[DFT (r2SCAN)] ordered NbW0.25Mo0.75 (space group P4/mmm): Nb–Mo nearest-neighbor distance = 2.79 Å, Nb–W nearest-neighbor distance = 2.80 Å
[DFT (r2SCAN)] SnHf4C3 (space group P6_3/mmc): ΔH_f = -0.98 eV per atom
[DFT (r2SCAN)] ordered Na2.5Li1.5TiS4 (space group C2/c): splitting of the top two valence bands = 0.01 eV
[DFT (r2SCAN)] Na4ZnPd3O8 (space group C2/m): Pd–O nearest-neighbor distance = 2.02 Å, Zn–O nearest-neighbor distance = 2.06 Å, Na–O nearest-neighbor distance = 2.19 Å
[DFT (r2SCAN)] Ba2CaCu3F14 (space group C2/c): bulk modulus B = 70 GPa
[r2SCAN+rVV10] YLa2CaSb4 (space group P2/m): real part of the dielectric function at 633 nm = 4.8, imaginary permittivity ε″ at 633 nm = 7.2
[r2SCAN+rVV10] CeAcUS6 (space group P-31c): number of 5d electrons per cerium atom in filled states = 2.1, number of 4f electrons per cerium atom in filled states = 1.0, occupied Ce 4f band center relative to the valence band maximum = -1.24 eV, number of 6d electrons per actinium atom in filled states = 1.6, number of 5f electrons per actinium atom in filled states = 0.5, occupied Ac 5f band center relative to the valence band maximum = -2.77 eV
[r2SCAN+rVV10] Tc2VO9 (space group Cmc2_1): in-plane electron mass = 1.6 m0, density of states effective mass for electrons = 3.0 m0, electron effective density of states (Nc) at 300 K = 1.3e+20 cm⁻³, energy difference from the first conduction band to the next with the same spin = 0.01 eV, hole effective mass m_h* = 19 m0, in-plane effective mass of holes = 13 m0
[DFT (r2SCAN)] RuMg2B6 (space group Pbam): partial DOS of Ru 4d states at E_F per eV and Ru atom = 0.57, partial DOS of B 2p states at E_F per eV and B atom = 0.25
[DFT (r2SCAN)] In2Cu2O5 (space group Pna2_1): hole mass along the a-axis = 2.9 m0, hole effective mass along the b axis = 13 m0, hole effective mass along c = 38 m0
[DFT (r2SCAN)] Zn5Au6Sc (space group Cmmm): CIELAB lightness = 89, colour parameter a* = -1, CIELAB b* = 1, CIELAB chroma C* = 2
[DFT (r2SCAN)] Ca2V2O7(O2) (space group C2/c): net spin moment = 0.00 μB per atom
[DFT (r2SCAN)] TaYEu2O6 (space group P2_1/c): Ta-site V_zz = -4.77 ×10²¹ V/m², η_Q(Ta) = 0.80, Ta NQCC (absolute value) = 366 MHz, max. NQR freq. (Ta) = 73.0 MHz
[DFT (r2SCAN)] ordered W0.5Mo0.5B (space group I4_1md): average QTAIM atomic volume of W = 13.0 Å³, average QTAIM atomic volume of Mo = 12.3 Å³, average QTAIM atomic volume of B = 8.0 Å³
[DFT (r2SCAN)] InRh5Sc2B2 (space group P4/mbm): real part of the dielectric function at 633 nm = 4.4, imaginary permittivity ε″ at 633 nm = 20
[r2SCAN+rVV10] Ba3ZnGa (space group Cmcm): plasma frequency ω_p = 2.80 eV, v_F,rms = 4.45 ×10⁵ m/s, resistivity–mean free path product (ρλ) = 29.3 ×10⁻¹⁶ Ω m², min. plasma freq. = 1.54 eV, plasma frequency along the direction where it is highest = 3.26 eV, resistivity–mean free path product along the best axis = 21.0 ×10⁻¹⁶ Ω m²